Simulation summary

HCN* dissociation into CH* and N* on the Si-terminated C49-TiSi2(021) surface (a < c < b) by optB88-vdW//rev-vdW-DF2 (remark: not checked against measurements) → ΔEr (each adsorbed species calculated separately) -1.13 eV
surface reaction Al(CH3CH(CH2)CH3)Cl2(ads) → AlCl2(ads) + CH3CH(CH2)CH3(ads) on CoAl(110), Al/Co-terminated by RPBE//rev-vdW-DF2 (remark: this method puts whole depositions too far uphill) → ΔEr (each adsorbed species calculated separately) -0.29 eV
clean Ru(0001), reaction CoCp2 → Co(C5H5)* + C5H5* (CoCp2 = bis(cyclopentadienyl)cobalt), lateral cell area: 1.01 nm² by rev-vdW-DF2//r2SCAN+rVV10 (remark: not checked against measurements) → ΔE, separated reactants → adsorbed products -4.06 eV
bare amorphous Al2O3 substrate, reaction Ru(EtCp)2 → Ru(EtCp)* + EtCp* (Ru(EtCp)2 = bis(ethylcyclopentadienyl)ruthenium), lateral cell area: 1.11 nm² by optB88-vdW//r2SCAN+rVV10 (remark: not checked against measurements; one patch of a glass that a learned potential made) → ΔE, separated reactants → adsorbed products -0.10 eV
AlN(0001) with every outermost Al atom capped, 75% by NH2 and 25% by NH3, reaction N-H* + MoO2(acac)2 → N-MoO(OH)(acac)2* (MoO2(acac)2 = bis(acetylacetonato)dioxomolybdenum), lateral cell area: 1.00 nm² by rev-vdW-DF2//r2SCAN+rVV10 (remark: not checked against measurements; other bonds change too; the polar slab has an unscreened field) → reaction energy from the separated reactants to the adsorbed products, with the surface annealed -0.44 eV
the reaction AlCl3F* → AlCl3* + F* on Al-terminated Al3Ti(110) by r2SCAN+rVV10//rev-vdW-DF2 (remark: this method puts whole depositions too far uphill) → ΔEr (each adsorbed species calculated separately) 0.00 eV
dissociation of adsorbed MoOCl4 into adsorbed MoCl4 and O on Mo(321) by optB88-vdW//rev-vdW-DF2 (remark: this method puts whole depositions too far uphill) → ΔEr (each adsorbed species calculated separately) -0.64 eV
amorphous SiO2 film surface with an areal OH density of 4.1/nm², reaction O-H* + Si(nPr)Cl3 → O-Si(nPr)Cl2* + HCl (Si(nPr)Cl3 = trichloro(propyl)silane), lateral cell area: 1.45 nm² by rev-vdW-DF2//r2SCAN+rVV10 (remark: not checked against measurements; one patch of a glass that a learned potential made; the slab has a lower form) → ΔE, separated reactants → adsorbed products -0.90 eV, reaction energy including product desorption, relative to the separated reactants -0.44 eV, reaction energy from the separated reactants to the separated products, with the surface annealed -0.60 eV, gaseous product desorption energy 0.46 eV
dissociation of adsorbed CH2C(N)CHO into adsorbed CH2C(N)CO and H on Cu(111) by r2SCAN+rVV10//rev-vdW-DF2 (remark: not checked against measurements) → ΔEr (each adsorbed species calculated separately) 0.87 eV
dissociation of adsorbed BHF2 into adsorbed BF2 and H on W(110) by RPBE//rev-vdW-DF2 (remark: not checked against measurements) → ΔEr (each adsorbed species calculated separately) -0.10 eV
fluorine-terminated m-HfO2(-111) with a F surface density of 18.3 nm⁻², ligand transfer F* + AlCl(CH3)2 → CH3* + AlFCl(CH3), which hands CH3 to a top Hf atom (originally bonded to 5 F and 3 O; already with 1 CH3 in place of as many F), lateral cell area of 1.31 nm² by HSE06-D3(BJ)//r2SCAN+rVV10 (remark: not checked against measurements; a surface atom is also pulled from its site; the product has a lower form; the starting surface has a lower form; the surface is metastable, as it has a lower form) → reaction energy at infinite separation of both reactants and products 0.97 eV, energy change on desorption of the gaseous product 2.29 eV
the reaction Ti(C6H6)* → Ti(cyclo[CCHCHCHCHCH])* + H* on Al-terminated γ-TiAl(110) by optB88-vdW//rev-vdW-DF2 (remark: this method puts whole depositions too far uphill) → ΔEr (each adsorbed species calculated separately) 0.38 eV
reaction Co(acac)* + O* → Co(CH3C(O)CHC(CH2)O)* + OH* on Co(0001), acac: acetylacetonate by RPBE//rev-vdW-DF2 (remark: this method puts whole depositions too far uphill) → ΔEr (each adsorbed species calculated separately) 0.14 eV
reaction Ru(C6H6)(chd)* → Ru(chd)* + C6H6* on Ru/Si-terminated CsCl-type RuSi(110), chd: 1,3-cyclohexadiene by r2SCAN+rVV10//rev-vdW-DF2 (remark: this method puts whole depositions too far uphill) → ΔEr (each adsorbed species calculated separately) -1.55 eV
CH3CCHCCH3* → CH3CCHCCH2* + H* on the Al-terminated RuAl(100) surface by RPBE//rev-vdW-DF2 (remark: not checked against measurements) → ΔEr (each adsorbed species calculated separately) 0.18 eV
reaction Rh(EtCp)(cod)* + O* → Rh(cyclo[CH2CH2CHCHCH2CHCHCH])(EtCp)* + OH* on Rh(111), cod: 1,5-cyclooctadiene by RPBE//rev-vdW-DF2 (remark: this method puts whole depositions too far uphill) → ΔEr (each adsorbed species calculated separately) 0.04 eV
organosilicate glass (SiCOH) with two methyl groups to three Si (modelled as Si27C18O45H54), reaction Si-O + HBr → Si-Br + H-O of one molecule with one Si-O bond, at one 1.64 Å bond picked for a low product, with the attacked Si bonded to 3 O and 1 C, and the leaving O to 2 Si at an angle of 134° to the bond by PBE0-D3(BJ) on r2SCAN+rVV10 geometries (remark: the same calculation in r2SCAN+rVV10 missed its lab check on reaction energies; the glass is a bond-switching model) → energy of reaction from the separated gas molecule and glass, negative when energetically favored -0.27 eV
elementary step H2* → 2H* on the Ir(111) surface by rev-vdW-DF2 (remark: not checked against measurements) → ΔEr (each adsorbed species calculated separately) -0.96 eV
the reaction MoO(NH2)* → Mo(NH)(OH)* on Mo/N-terminated β-Mo2N(001) by r2SCAN+rVV10//rev-vdW-DF2 (remark: this method puts whole depositions too far uphill) → ΔEr (each adsorbed species calculated separately) 0.63 eV
SiBCN glass (H atomic fraction 8%, model stoichiometry Si28B24N54C8H10), reaction B-C + H2 → B-H + H-C of one molecule with one B-C bond, one 1.72 Å bond chosen for a low-energy saddle point, first shell 1 N + 2 C around the attacked B and 4 B around the leaving C, whose remaining bonds make angles of 87°, 109° and 119° with that bond by r2SCAN on r2SCAN+rVV10 geometries (remark: the same calculation in r2SCAN+rVV10 missed its lab check on reaction energies; the glass is a bond-switching model; this glass's gap and easiest reactions may be those of defects) → energy of reaction from the separated gas molecule and glass, negative when energetically favored -0.89 eV
formation of Ta(NH)Cl2* and CH4* from Ta(CH3)(NH)Cl2* and H* on the nitrogen-terminated (10-11) facet of ε-TaN by RPBE//rev-vdW-DF2 (remark: this method puts whole depositions too far uphill) → ΔEr (each adsorbed species calculated separately) 0.22 eV
dissociation of adsorbed SiH2Cl into adsorbed SiHCl and an adsorbed H atom on Si-terminated PtSi(011) (axes b < a < c) by rev-vdW-DF2 (remark: not checked against measurements) → ΔEr (each adsorbed species calculated separately) -0.33 eV
clean GaN(10-10) surface, reaction Zn (adatom) + Ga (top layer) → Zn (top layer) + Ga (adatom) (an adatom's exchange into the top layer), 1.32 nm² slab cell by RPBE//r2SCAN+rVV10 (remark: not checked against measurements) → reaction energy (ΔE_rxn) -0.15 eV
elementary step Al(C2H5)3I* + * → Al(C2H5)2I* + C2H5* on Al-terminated Al3Ta(110) by RPBE//rev-vdW-DF2 (remark: this method puts whole depositions too far uphill) → ΔEr (each adsorbed species calculated separately) -0.40 eV
otherwise H-covered Si(001)-2×1 with its in-plane lattice constant strained by +1.5%, reaction Cl* + H* → HCl(g) (recombinative desorption) at neighbouring atoms of two dimers in one row (Si-Cl and Si-H), 2.44 nm² slab cell by HSE06-D3(BJ)//r2SCAN+rVV10 (remark: not checked against measurements) → energy of reaction to the separated products 3.12 eV, surface reaction energy excluding product desorption 2.87 eV, ΔE_des of the gaseous product 0.26 eV
fluorosilicate glass (SiOF) with 7% F (modelled as Si36F8O68), reaction Si-O + HF → Si-F + H-O of one molecule with one Si-O bond, at one 1.63 Å bond picked as typical, with the attacked Si bonded to 4 O, and the leaving O to 2 Si at an angle of 130° to the bond by rev-vdW-DF2 on r2SCAN+rVV10 geometries (remark: the same calculation in r2SCAN+rVV10 missed its lab check on reaction energies; the glass is a bond-switching model) → energy of reaction from the separated gas molecule and glass, negative when energetically favored 0.00 eV
elementary step Co(CH2CHCH2)(CO)2* → Co(CH2CHCH2)(CO)* + CO* on CoSi(100) with mixed Co/Si termination by r2SCAN+rVV10//rev-vdW-DF2 (remark: this method puts whole depositions too far uphill; the slab's lower magnetic state isn't used) → ΔEr (each adsorbed species calculated separately) -0.71 eV
a-ZrO2, reaction Zr-O + NH3 → Zr-NH2 + H-O of one molecule with one Zr-O bond, attack on Zr bonded to 7 O, cleaving one typical 2.05 Å bond to O that links 3 Zr, at 98° and 140° to that bond by r2SCAN on r2SCAN+rVV10 geometries (remark: the same calculation in r2SCAN+rVV10 missed its lab check on reaction energies; a learned potential made the glass; other bonds change too; the search is unsure in glasses with a metal; the attacked bond doesn't fully break; includes a lasting rearrangement of the glass) → energy of reaction from the separated gas molecule and glass, negative when energetically favored 2.17 eV
CH3NHCH2CH2N(CH3)CH3* → CH3N(CH3)CH2CH2NCH3* + H* on the Si-terminated CoSi2(111) surface by r2SCAN+rVV10//rev-vdW-DF2 (remark: not checked against measurements) → ΔEr (each adsorbed species calculated separately) -0.33 eV
elementary step Al(CH2CHCH2)(CH3)* → Al(CH2CHCH2)* + CH3* on RhAl(110) with mixed Al/Rh termination by r2SCAN+rVV10//rev-vdW-DF2 (remark: this method puts whole depositions too far uphill) → ΔEr (each adsorbed species calculated separately) 0.44 eV
decomposition SiF3N(CH3)2* → SiF2N(CH3)2* + F* over MnP-structured RhSi (011), Si termination, axes b < a < c by rev-vdW-DF2 (remark: not checked against measurements) → ΔEr (each adsorbed species calculated separately) -1.36 eV
amorphous Si3N4 with 4.3 NH2 and 4.3 NH per nm², reaction N-H* + MoO2(acac)2 → N-MoO2(acac)* + Hacac (MoO2(acac)2 = bis(acetylacetonato)dioxomolybdenum) at a full inhibitor layer of acetic acid (bound by AcOH + NH2* → C2H3O2* + NH3; 4.3 per nm²), 1.16 nm² cell by ωB97M-V//r2SCAN+rVV10 (remark: not checked against measurements; its edge-sharing tetrahedra may be unusually reactive; one patch of a glass that a learned potential made; the slab has a lower form) → ΔE, separated reactants → adsorbed products -0.06 eV, reaction energy including product desorption, relative to the separated reactants -0.03 eV